DFT results

compound & space group & case & theory & remark & result \\
\hline
Mo2C & Pbcn & Nb on Mo's site, rich limits set by the pure elements or spontaneous vacancies, ignoring other compounds & optB86b-vdW on r²SCAN geometries & not checked against measurements & solution energy (Mo-rich, Nb from bulk Nb) -0.69 eV; solution energy (C-rich, Nb from bulk Nb) -0.97 eV \\
ZrB₂ & P6/mmm, no. 191 & Sb substituting for B (SbB), rich limits set by the pure elements or spontaneous vacancies, ignoring other compounds & RPBE on r²SCAN geometries & not checked against measurements; may not be converged with the cell's size & solution energy (Zr-rich, Sb from bulk Sb) 5.97 eV; solution energy (B-rich, Sb from bulk Sb) 7.47 eV \\
In atom dissolved interstitially in amorphous Ni₅₀Ta₅₀ & - & relaxed from the largest voids, mean over sites & PBEsol on r²SCAN geometries & not checked against measurements; a learned potential made the glass & solution energy (against bulk In) 1.07 eV; solution energy at the easiest hop's saddle (against bulk In) 2.89 eV \\
W & Pm-3n, no. 223 & Au at a substitutional site (AuW), the lowest of the inequivalent sites & RPBE on r²SCAN geometries & not checked against measurements & solution energy (against bulk Au) 1.28 eV \\
Nb₄N₃ & I4/mmm, no. 139 & V_Nb–B complex, the lowest of the inequivalent Nb sites, B next to 5 Nb, including the vacancy's formation, B taken from α-rhombohedral B, removed Nb referred to the pure element & r²SCAN+rVV10 on rescaled r²SCAN geometries & not checked against measurements; a site further from the vacancy may bind it more & solution energy (without zero-point energy) 1.00 eV \\
Ni₂Al₃ & P-3m1, no. 164 & In substituting for Al (InAl), the lowest of the inequivalent sites & DFT (r2SCAN) & not checked against measurements & solution energy (against bulk In and bulk Al) 0.99 eV \\
NbAl₃ & I4/mmm, no. 139 & interstitial S (Sᵢ), most stable site, S next to 3 Al and 2 Nb, S taken from H2S with release of H2 & DFT (r2SCAN) & not checked against measurements & solution energy (without zero-point energy) 4.07 eV; solution energy (with zero-point energy) 4.01 eV \\
IrSi & Pnma, no. 62 & Re substituting for Si (ReSi), rich limits set by the pure elements or spontaneous vacancies, ignoring other compounds & RPBE on r²SCAN geometries & not checked against measurements & solution energy (Ir-rich, Re from bulk Re) 1.58 eV; solution energy (Si-rich, Re from bulk Re) 2.91 eV \\
Ti$_{2}$N (dititanium nitride) & #136 & potassium-on-titanium substitution, chemical-potential range limited by precipitation of the pure elements or by vacancies forming spontaneously, without other compounds as competing phases & optB86b-vdW on r²SCAN geometries & not checked against measurements & solution energy (Ti-rich, K from bulk K) 6.55 eV; solution energy (N-rich, K from bulk K) 4.38 eV \\
TiSi & Pnma, no. 62 & Nb substituting for Si (NbSi), rich limits set by the pure elements or spontaneous vacancies, ignoring other compounds & optB86b-vdW on r²SCAN geometries & not checked against measurements & solution energy (Ti-rich, Nb from bulk Nb) 1.66 eV; solution energy (Si-rich, Nb from bulk Nb) 3.21 eV \\
WSi₂ & I4/mmm, no. 139 & Hf substituting for W (HfW), rich limits set by the pure elements or spontaneous vacancies, ignoring other compounds & DFT (r2SCAN) & not checked against measurements; may not be converged with the cell's size & solution energy (W-rich, Hf from bulk Hf) 0.52 eV; solution energy (Si-rich, Hf from bulk Hf) -0.42 eV \\
VN & P-6m2, no. 187 & V_N–Cl complex, Cl next to 6 V and 8 N, including the vacancy's formation, Cl taken from Cl2 gas, removed N referred to the pure element & RPBE on rescaled r²SCAN geometries & not checked against measurements & solution energy (without zero-point energy) 3.98 eV; solution energy (with zero-point energy from r2SCAN) 4.05 eV \\
Ga atom dissolved interstitially in amorphous Ru₅₀Zr₅₀ & - & relaxed from the largest voids, mean over sites & DFT (r2SCAN) & not checked against measurements; a learned potential made the glass & solution energy (against bulk Ga) -0.60 eV; solution energy at the easiest hop's saddle (against bulk Ga) 0.52 eV \\
Mo₃Si & Pm-3n, no. 223 & interstitial S (Sᵢ), most stable site, S taken from H2S with release of H2 & r²SCAN+rVV10 on rescaled r²SCAN geometries & not checked against measurements & solution energy (without zero-point energy) 5.76 eV; solution energy (with zero-point energy from r2SCAN) 5.70 eV \\
Al & Fm-3m & interstitial Br, most stable site, Br next to 4 Al, Br taken from HBr with release of H2 & DFT (r2SCAN) & not checked against measurements; the small cell strains the interstitial, raising its energy & solution energy (without zero-point energy) 5.43 eV; solution energy (with zero-point energy) 5.43 eV \\
TaSi₂ & P6₂22, no. 180 & Re substituting for Si (ReSi), rich limits set by the pure elements or spontaneous vacancies, ignoring other compounds & PBEsol on r²SCAN geometries & not checked against measurements & solution energy (Ta-rich, Re from bulk Re) 1.59 eV; solution energy (Si-rich, Re from bulk Re) 2.46 eV \\
Zn atom dissolved interstitially in amorphous Ta₂N & - & relaxed from the largest voids, mean over sites & RPBE on r²SCAN geometries & not checked against measurements; a learned potential made the glass; the glass settled further at some sites & solution energy (against bulk Zn) 0.30 eV \\
Ta₂AlC & P6₃/mmc, no. 194 & Nb substituting for Al (NbAl) & DFT (r2SCAN) & not checked against measurements & solution energy (against bulk Nb and bulk Al) 0.83 eV \\
PtAl₂ & Fm-3m, no. 225 & V_Pt–Br complex, Br next to 8 Al, including the vacancy's formation, Br taken from Br2 gas, removed Pt referred to the pure element & RPBE on rescaled r²SCAN geometries & not checked against measurements & solution energy (without zero-point energy) 2.71 eV; solution energy (with zero-point energy from r2SCAN) 2.72 eV \\
HfN & Fm-3m, no. 225 & Mg substituting for Hf (MgHf), rich limits set by the pure elements or spontaneous vacancies, ignoring other compounds & RPBE on r²SCAN geometries & not checked against measurements & solution energy (Hf-rich, Mg from bulk Mg) 0.27 eV; solution energy (N-rich, Mg from bulk Mg) -0.50 eV \\
Ni₂Si & Pnma, no. 62 & interstitial Ag (Agᵢ) & DFT (r2SCAN) & not checked against measurements; the whole cell distorts, so it may depend on the cell's size; it pushes an atom of Ni off its site & solution energy (against bulk Ag) 4.80 eV \\
ZrC & Fm-3m & Co on Zr's site, rich limits set by the pure elements or spontaneous vacancies, ignoring other compounds & optB86b-vdW on r²SCAN geometries & not checked against measurements & solution energy (Zr-rich, Co from bulk Co) 4.82 eV; solution energy (C-rich, Co from bulk Co) 3.63 eV \\
TiSi₂ & Cmcm, no. 63 & Sn substituting for Ti (SnTi) & DFT (r2SCAN) & not checked against measurements & solution energy (against bulk Sn and bulk Ti) 6.49 eV \\
RuSi & Pm-3m & Rh on Ru's site & optB86b-vdW on r²SCAN geometries & not checked against measurements & solution energy (against bulk Rh and bulk Ru) 0.20 eV \\